compound  symmetry  system  functional  remark  result
wurtzite ZnO  P63mc  Au on Zn's site, charge -1, atom: O with 3 Zn at 1.90 to 1.91 Å, 2.7 Å from the defect  HSE06 ΔSCF on r2SCAN geometries  such values missed their lab check  O 1s core-level shift relative to the perfect crystal -1.36 eV
amorphous oxide with a metal composition of In:Ga:Zn = 2:1:2  -  O atom (neighbours Ga at 1.90 Å (which has 3 O), In at 2.21 Å (5 O), In at 2.35 Å (6 O), In at 2.41 Å (6 O); 2.64 Å from the defect) at interstitial H (charge -1; as H on metal; nearest metals Ga at 1.6 Å, Ga at 2.1 Å, Zn at 2.9 Å, Ga at 3.2 Å and Ga at 3.2 Å)  LAK ΔSCF on r2SCAN geometries  not checked against measurements; a learned potential made the glass; usually not the lowest form at this charge; without the cell's charged background, about 0.2 eV higher per unit of positive charge  O 1s BE shift vs. mean O BE of the defect-free film -0.11 eV
ordered Hf0.5Zr0.5O2  Pc  hafnium vacancy next to interstitial hydrogen, polar orthorhombic phase, Hf and Zr in alternate (001) planes, charge -3, atom: O with 1 H at 0.97 Å, 1 Hf at 2.14 Å and 1 Zr at 2.18 Å, 1.0 Å from the defect  r2SCAN ΔSCF  such values missed their lab check  O 1s binding energy shift with respect to the corresponding site in the pristine bulk 1.00 eV; O 1s BE shift referenced to the mean over O sites in the pristine host 0.78 eV; O 1s BE shift due to initial-state effects, relative to the same lattice site in the pristine bulk 0.24 eV; ΔEB(O 1s) due to final-state effects (vs. the same site in the pristine host) 0.76 eV
Si4O5N2 on Si(001)  -  O atom (bonded to 2 Si at 1.63 to 1.65 Å with an angle of 121°; 3.4 Å from the defect's centre; 1.8 Å into the Si from the interface) at a Si dangling bond (backed by three Si, a model of the Pb1 centre) (charge 0; spin moment 1 μB; 1.1 Å into the Si from the interface) in a stack  r2SCAN ΔSCF on HSE06 geometries  atoms' shifts narrowly missed their lab check; one small model of the interface; the mean of any spin-split line; includes this model's interface dipole  O 1s CLS vs. mean BE inside defect-free a-Si4O5N2 -1.48 eV
AlN(10-10), with one NH2 on each top Al and one H on each top N  -  O atom (in C3H9AlNO; bonded to C and Al; accepting 2 H bonds from N) of the adsorbed product of the step N-AlMe(OiPr)* + NH3 → N-Al(NH2)(OiPr)* + CH4 (earlier: AlMe2(OiPr) monomer binds at N-H and loses Me as CH4), coverage 1.08 per nm²  PBEsol ΔSCF on r2SCAN+rVV10 geometries  not checked against measurements; the product may have lower forms  O 1s binding energy shift relative to O bonded to C and Al in gas-phase AlMe2(OiPr) -1.49 eV
dehydrated amorphous SiO2 surface exposing strained silicon atoms and bearing 1.4 free OH groups per square nanometer  -  O atom (in C5H7O2; bonded to C, and to Si of the surface; O-C 1.27 Å, O-surface Si 1.92 Å) of reacted acetylacetone (enol) (split into C5H7O2 (on Si) and H (on O)), coverage 0.69 per nm²  HSE06 ΔSCF on r2SCAN+rVV10 geometries  not checked against measurements; one small patch, and a learned potential made the glass; the surface is metastable, as it has a lower form; other products may be lower  O 1s core-level shift vs. C-bonded O in gaseous Hacac 1.27 eV
alpha-Al2O3  R-3c  chlorine on the oxygen site, charge +1, atom: O with 4 Al at 1.77 to 2.05 Å, 3.9 Å from the defect  HSE06 ΔSCF on r2SCAN geometries  such values missed their lab check  O 1s core-level shift relative to the perfect crystal 0.72 eV
a-InGaZnO4 (cooling rate 270 K/ps)  -  O atom (neighbours Ga at 1.85 Å (which has 5 O), In at 2.09 Å (6 O), In at 2.11 Å (5 O); 2.78 Å from the defect) at an O vacancy holding two H (charge 0; as two H on metals; the missing O was bonded to 2 In and 2 Zn; nearest metals Zn at 1.8 Å, Zn at 2.0 Å, In at 2.2 Å, Ga at 3.4 Å and Ga at 3.5 Å)  r2SCAN ΔSCF  not checked against measurements; a learned potential made the glass; includes a lasting rearrangement of the glass  O 1s BE shift vs. mean O BE of the defect-free film -0.76 eV
amorphous SiO2 between Ru(0001) electrodes with 1.1 more O per nm²  -  O atom (bonded to 2 Si at 1.61 to 1.62 Å with an angle of 146°; 2.5 Å from the defect's centre; 3.5 Å into the amorphous SiO2 from the electrode's outer plane) at F on O's site (2.4 Å into the amorphous SiO2 from the electrode's outer plane) in a stack  PBEsol ΔSCF on r2SCAN geometries  atoms' shifts narrowly missed their lab check; one small model of the interface; the shift's zero is unsure by a few tenths of an eV  O 1s CLS vs. the mean BE 3–5.5 Å from the metal in defect-free a-SiO2 0.51 eV; O 1s initial-state BE shift relative to the average for atoms between 3 and 5.5 Å from the metal in pristine amorphous SiO2 0.35 eV; final-state (screening) contribution to the O 1s binding-energy shift with respect to the mean peak position 3–5.5 Å from the metal in amorphous SiO2 without the defect 0.16 eV
model 2 of the SiO2/Si(111) interface  -  O atom (bonded to 2 Si at 1.62 Å with an angle of 156°; 5.4 Å into the amorphous SiO2 from the interface) in a stack  HSE06 ΔSCF  atoms' shifts narrowly missed their lab check; one small model of the interface  oxygen 1s binding energy minus its average over the interior of the amorphous SiO2 layer 0.07 eV
MgO  Fm-3m  Sn on Mg's site, charge +2, atom: O with 1 Sn at 2.07 Å and 5 Mg at 2.16 to 2.19 Å, 2.1 Å from the defect  HSE06 ΔSCF on r2SCAN geometries  such values missed their lab check  O 1s core-level shift relative to the perfect crystal 1.65 eV
HfSiO4/Si(001) interface  -  O atom (bonded to 2 Si at 1.64 Å with an angle of 143°; 4.1 Å from the defect's centre; 0.1 Å into the Si from the interface) at a Si dangling bond (backed by three Si) (charge -1; 0.2 Å into the Si from the interface) in a stack  r2SCAN ΔSCF on HSE06 geometries  atoms' shifts narrowly missed their lab check; one small model of the interface  ΔBE (O 1s, same atom, with defect minus without) -0.35 eV
amorphous oxide with a metal composition of In:Ga:Zn = 2:1:1  -  O atom (neighbours Ga at 1.94 Å (which has 4 O), Zn at 2.06 Å (5 O), In at 2.07 Å (6 O), In at 2.23 Å (5 O)), defect-free, quenched sample 4  LAK ΔSCF on r2SCAN geometries  not checked against measurements; a learned potential made the glass  O 1s BE shift vs. mean O BE of the defect-free film 0.13 eV
TaC–monoclinic HfO2–TaC junction with all three layers (001)-oriented  -  O atom (bonded to 4 Hf at 2.07 to 2.36 Å; 5.0 Å into the monoclinic HfO2(001) from the electrode's outer plane) in a stack  PBEsol ΔSCF on r2SCAN geometries  atoms' shifts narrowly missed their lab check; one small model of the interface; the shift's zero is unsure by a few tenths of an eV  oxygen 1s binding energy minus its average over the monoclinic HfO2(001) region 3 to 5.5 Å away from the metal 0.33 eV; O 1s initial-state shift with respect to the average binding energy in monoclinic HfO2(001) at 3–5.5 Å from the metal 0.33 eV; final-state contribution to the O 1s core-level shift relative to the mean line 3 to 5.5 Å from the metal in monoclinic HfO2(001) 0.00 eV
(2×1)-reconstructed Si(100) surface with one Si–OH and one Si–H per dimer, all Si–OH on the same side of the row  -  O atom (in Cl2MoO2; bonded to Mo) of reacted MoO2Cl2 (inserted into a surface Si-Si bond), coverage 0.85 per nm²  r2SCAN ΔSCF on r2SCAN+rVV10 geometries  not checked against measurements; other products may be lower; less sure, as electrons probably drifted into a level that the hole pulls down  O 1s core-level shift (CLS) from the line of O bound to Mo in gas-phase MoO2Cl2 -2.99 eV; O 1s core-level shift minus its initial-state part, relative to O bonded to Mo in gas-phase MoO2Cl2 -2.67 eV
amorphous oxide with a metal composition of In:Ga:Zn = 3:1:2  -  O atom (neighbours Zn at 1.88 Å (which has 4 O), Zn at 2.14 Å (4 O), In at 2.16 Å (6 O), In at 2.23 Å (5 O); 2.4 Å from the defect) at interstitial H (charge -1; as H on metal; nearest metals Zn at 1.8 Å, In at 1.9 Å, In at 2.8 Å, Zn at 3.1 Å and Ga at 3.3 Å)  r2SCAN ΔSCF  not checked against measurements; a learned potential made the glass; usually not the lowest form at this charge; without the cell's charged background, about 0.2 eV higher per unit of positive charge  O 1s BE shift vs. mean O BE of the defect-free film -0.24 eV